Computed values

[PBEsol on r2SCAN+rVV10 geometries] Ga dopant on the Zn sublattice at the (10-10)-plane 180° domain wall in wurtzite ZnO, IDB*-type inversion domain wall (zigzag), defect in the +1 charge state, areal defect density 1/101 Å⁻², flat-wall migration (remark: not checked against measurements; uncorrected for its images' field, which can attract the wall): E_b (wall step through the defect, easier direction) = 1.336 eV, E_a for the wall step through the defect, harder direction = 1.463 eV, highest overall energy barrier for domain-wall motion past the defect in the easier direction = 1.547 eV, highest overall energy barrier for domain-wall motion past the defect in the harder direction = 1.560 eV
[RPBE//r2SCAN+rVV10] Cu(111) surface carrying 6.1 adsorbed sulfur atoms per nm², with no termination before adsorption, reaction S(g) → S(surface), surface area of 0.66 nm² per cell (remark: r2SCAN+rVV10 missed its lab check): mean differential reaction energy over the range from zero to this coverage = -3.72 eV
[a collision-limit estimate on ωB97M-V//PBE0-D3(BJ)] gas-phase reaction V(CF3)Cl3 → VCl3 + CF3 (remark: not checked against measurements; unsure, as CCSD(T) disagrees): upper-limit estimate of log10(k_∞ / s⁻¹) at T = 200 °C = 3.1, upper-limit estimate of log10(k_∞ / s⁻¹) at T = 300 °C = 5.9, upper-limit estimate of log10(k_∞ / s⁻¹) at T = 400 °C = 7.8
[HISS] Si3≡C• dangling bond near the SiO₂/4H-SiC polar-face interfaces, model 3, 1.0 Å inside 4H-SiC from interface 2, SiO₂/4H-SiC on the (000-1) C face (remark: one site in one model; shallow levels aren't counted): stable charge state at the VBM of 4H-SiC = 0.00 e, q at E_F = E_CBM (4H-SiC) = -1 e
[PBEsol] α-cristobalite SiO2(101) with 4.9 single silanols per nm², band of the C-C stretch of CH bonded to two C and Hf (mixed with the bend of CH bonded to two C and Hf; C-C stretch of CH3 bonded to C; the 3rd highest in wavenumber of 3 such; 2 modes per cell) at the reacting site after the step O-H* + Hf(MeCp)2Me(OMe) → O-Hf(MeCp)2(OMe)* + CH4, 1.6 nm² cell (remark: not checked against measurements; the product may have lower forms): per-cell infrared absorption intensity for light polarized normal to the surface = 0.0 km/mol
[LDA] perovskite SrTiO₃:Zn,Ta (1 Zn_Ti + 2 Ta_Ti per 8 f.u.), most favorable arrangement found, cell and ions relaxed, space group P1, referred to pseudo-cubic axes a ≤ b ≤ c (remark: not checked against measurements; its symmetry isn't settled; omits the quantum motion that keeps real SrTiO3 non-polar; includes local shifts around the defects): average Ti polar off-centering along a = 0.002 Å, average polar displacement of Ti along b = 0.003 Å, mean Ti polar displacement ⟨u_c⟩ = 0.067 Å
[r2SCAN+rVV10//rev-vdW-DF2] reaction Ru(dmpd)* + O* → Ru* + CH3C(CH2)CHC(CH3)CH2O* on Ru(10-11), dmpd: 2,4-dimethylpentadienyl (remark: this method puts whole depositions too far uphill): reaction energy at infinite separation of the adsorbed species = 1.18 eV
[rev-vdW-DF2//r2SCAN+rVV10] anatase TiO₂(101) without adsorbates, etch step *TiF2 + HF(g) → *TiF2-F + H (on 1 O) (HF splitting its H-F bond; once the site has reacted with 2 HF), surface area of 1.16 nm² per cell (remark: not checked against measurements; a lower path may exist): activation energy from the adsorbed state = 0.52 eV, transition-state energy vs. reactants at infinite separation = -0.09 eV, reverse activation barrier, E_a,rev = 0.24 eV
[ωB97M-V//ωB97X-D3(BJ)] gas-phase ion-pair formation e⁻ + SiBr(OMe)3 → SiBr(OMe)2⁻ + OCH3⁺ (rearranged) + e⁻ (remark: not checked against measurements): 0 K thermochemical threshold energy = 10.06 eV
[rev-vdW-DF2] H-transfer step from adsorbed CHOH to the Rh(111) surface, CHOH* → COH* + H*: length of the breaking C-H bond in the transition state = 1.32 Å, imaginary frequency of the transition state (magnitude, rigid slab) = 117 cm^-1, net QTAIM charge on the adsorbate in the transition state = -0.14 e, zero-point energy correction to the forward activation energy = -0.09 eV
[r2SCAN-D4/SMD//B3LYP-D4 with 12 explicit outer waters] aqueous-phase ligand exchange between [Zr(OH)₄(H₂O)₂] and C₆H₈O₇ yielding [Zr(C₆H₅O₇)(OH)(H₂O)₄] + H₂O, ligand, in any protonation state: citrate (remark: not checked against measurements, and ωB97M-V/SMD's mean absolute error on binding constants is 1.8 log units): log10(K_eq) at T = 25 °C = 9.4
[B2GP-PLYP-D3(BJ)//ωB97X-D3(BJ)] gas-phase dissociative electron attachment e⁻ + IrCp(C2H4)(CO) → Ir(C2H4)(CO)⁻ + Cp (remark: not checked against measurements): 0 K thermochemical threshold energy = 2.51 eV
[PBE0-D3(BJ)/SMD//B3LYP-D4] the aqueous cleavage of the Ge-O bond of Ge(OH)3-OSiH3 (a cluster model of SiGe's oxide) by acetic acid, 3 further explicit waters, etchant at 1 mol/L, associative path (remark: this method missed its lab check): effective activation Gibbs energy at 25 °C (maximum rise above the lowest preceding minimum, reactants included) = 55.3 kJ/mol, log10 of the Eyring rate constant per bond (s⁻¹) at 25 °C and 1 M etchant = 3.1
[r²SCAN] low-density amorphous InGaZnO₄ (5.24 g/cm³), Ga atom (bonded to 4 O at 1.77 to 1.93 Å), non-defective cell, melt-quench realization 7 (remark: such values missed their lab check; a learned potential made the glass): quadrupole interaction constant C_Q of the ⁷¹Ga nucleus = 20.9 MHz, electric field gradient asymmetry parameter = 0.75
[RPBE//rev-vdW-DF2] the reaction CH3CH2CH2* → CH3CH2CH* + H* on Sc/Si-terminated ScSi(010) (axes c < a < b) (remark: the program warned about an electronic state): activation energy from the adsorbed reactant = 1.76 eV
[ωB97M-V//PBE0-D3(BJ)] the gas-phase reaction Al(N(CH3)2)2(dmap) → Al(N(CH3)2)(dmap) + N(CH3)2, dmap: 1-dimethylamino-2-propoxide (remark: not checked against measurements): heat of reaction, ΔH, at 298 K = 410.6 kJ/mol
[r²SCAN] ZrO2 (space group Pca21), vanadium (V, which isn't a vacancy) on Zr's site: unpaired electron number in the q = +1 state = 0.0, unpaired electron number in the q = 0 state = 1, unpaired electron number in the q = -1 state = 2, unpaired electron number in the q = -2 state = 3, V local moment for q = 0 (PAW sphere) = 1.00 μ_B, V local moment for q = -1 (PAW sphere) = 1.84 μ_B
[PBE0-D3(BJ)//ωB97X-D3(BJ)] gas-phase dipolar dissociation e⁻ + LiI → Li⁺ + I⁻ + e⁻ (remark: not checked against measurements): 0 K thermochemical threshold energy = 6.00 eV
[ωB97X-D3(BJ)] gaseous Ge(OMe)4⁻, doublet, anion of: tetramethoxygermane: shortest central atom–ligand distance d(Ge–O) = 1.828 Å, longest Ge(center)–O(ligand) distance = 1.912 Å, O-Ge-O bond angle (min.) = 93 deg, largest angle subtended at Ge by two O atoms = 168 deg
[PBE0-D3(BJ)/SMD//B3LYP-D4] the aqueous oxidation of the Ge-Si bond of Ge(OSiH3)(SiH3)2-SiH3 (a cluster model of SiGe under its native oxide) by HO2⁻, 3 further explicit waters, etchant at 1 mol/L, multistep oxidation (remark: this method missed its lab check; no saddle was found, so a constrained structure stands in for it): activation free energy from the separated reactants to the first transition state (Ge–O bond formation) at 25 °C = 25.7 kJ/mol
[r2SCAN+rVV10] non-polar orthorhombic (Pbcn) HfO2 with La on 3.12% of the cation sites, Gd on 3.12% of the cation sites and compensating vacancies on 1.56% of the O sites, stress-free, one quasi-random Hf30LaGdO63 cell (remark: not checked against measurements): energy difference from the polar Pca2_1 phase, E − E(Pca2_1) = 77.6 meV per formula unit
[RPBE + harmonic transition-state theory on rescaled rev-vdW-DF2 geometries and vibrations] outward hopping of atomic N at the Ir(111) facet, areal density 1.7 N atoms/nm², from the strongest binding site no more than 2.15 Å below the surface to the strongest one on it: decimal logarithm of the rate constant k in reciprocal seconds at 200 °C = 12.4, decimal logarithm of the rate constant k in reciprocal seconds at 300 °C = 12.6, decimal logarithm of the rate constant k in reciprocal seconds at 400 °C = 12.7
[scalar-relativistic r2SCAN] isolated neutral He–Hf atom pair, lowest-energy electronic solution found, classical scattering integral over the repulsive part of the pair potential, Hf impact on He at rest, energy as E_lab (remark: not checked against measurements): nuclear stopping cross-section S_n(E) at E = 4559 eV = 337 eV Å², nuclear stopping cross-section S_n(E) at E = 13678 eV = 521 eV Å², nuclear stopping cross-section S_n(E) at E = 45593 eV = 745 eV Å², nuclear stopping cross-section S_n(E) at E = 136780 eV = 903 eV Å²
[rev-vdW-DF2] CH₃NCH₂/NbSi₂(10-12) (Si-terminated): nearest surface Si distance from adsorbate C = 1.92 Å, nearest surface Si distance from adsorbate N = 1.90 Å, nearest surface Nb distance from adsorbate N = 2.29 Å, maximum C–H bond distance in the adsorbate = 1.11 Å, intramolecular C–N bond length of the adsorbed species = 1.48 Å
[rev-vdW-DF2] outward diffusion of O at the Al/Rh-terminated RhAl(110) surface, the most weakly bound atom of an adsorbed layer of 10.6 O atoms/nm² (8 per cell), with the others left on the surface, from its most stable site up to 2.15 Å deep to that on the surface (remark: not checked against measurements; the layer reconstructs the surface, and other reconstructions may be lower; a whole plane shifted sideways, so it may depend on the slab's size; metastable, as a structure with another adatom moved lies lower; the saddle leads back to the surface on both sides, so it isn't this hop's and may be wrong): frequency factor at 300 °C = 5.9e+12 s⁻¹
[r2SCAN-D4//ωB97X-D3(BJ)] gas-phase dissociative ionization e⁻ + Sn(OtBu)3 → Sn(OtBu)2 + OtBu⁺ (rearranged) + 2 e⁻ (remark: not checked against measurements): 0 K thermochemical threshold energy = 7.44 eV
[PW6B95-D3(BJ)//ωB97X-D3(BJ)] reactant complex of the gas-phase oxidative addition Rh(acac) + HI → RhH(acac)I, triplet; acac: acetylacetonate (remark: not checked against measurements; a ground state's spin is unsure): ΔH(298 K) relative to separated reactants = -72.4 kJ/mol
[RPBE] pseudomorphic Nb on bare ZrN(100) (remark: the same calculation in r2SCAN+rVV10 missed its lab check on wetting): layer 1 addition energy per atom, relative to the equilibrium bulk metal (negative: wets) = 1.15 eV, energy per atom to add ML 2, referenced to strain-free bulk metal = -0.17 eV, energy per atom to add ML 3, referenced to strain-free bulk metal = -0.27 eV, areal energy cost of depositing the first monolayer from the bulk metal (negative if favorable) = 1.76 J m⁻², energy released per atom on forming the first monolayer from free gas-phase atoms (positive if exothermic) = 5.24 eV
[HSE06-D3(BJ)//r2SCAN+rVV10] amorphous Al₂O₃ surface with an OH density of 7.2 nm⁻², reaction MoOF4 → MoOF3* + F* at a full inhibitor layer of (dimethylamino)trimethylsilane (bound by SiMe3(NMe2) + H* → SiC3H9* + C2H7N; 2.7 per nm²), A = 1.11 nm² per cell (remark: not checked against measurements; from a constrained structure, not a true saddle; one patch of a glass that a learned potential made; the slab has a lower form): E_TS − E(separated reactants) = 0.35 eV, activation barrier from the adsorbed state = 1.06 eV, transition-state energy difference between the inhibited and uninhibited surfaces (inhibited − uninhibited, each at its best site) = 0.96 eV
[PBE0-D3(BJ)] gas-phase reaction Al(OiPr)3 + H2O → Al(OH)(OiPr)2 + iPrOH: modulus of the imaginary harmonic frequency of the transition structure = 1042 cm^-1, O-H distance of the breaking bond at the TS = 1.209 Å, Al-O distance of the breaking bond at the TS = 1.834 Å, O-H distance of the forming bond at the TS = 1.237 Å, Al-O distance of the forming bond at the TS = 1.867 Å
[rev-vdW-DF2] CH₃CNCH₂ adsorbed on θ-CuAl₂(001) with Al termination: net charge of the adsorbed species by Bader analysis = -1.55 e, work function shift on adsorption at 1 adsorbate per 1.46 nm² = -0.37 eV, maximum harmonic vibrational wavenumber of the adsorbate = 3127 cm^-1
[scalar-relativistic ωB97M-V] an isolated pair of neutral Zn and Lu atoms, lowest electronic state found, head-on collision, by centre-of-mass energy (remark: not checked against measurements): closest-approach distance at 1000 eV = 0.650 Å, closest-approach distance at 3000 eV = 0.4745 Å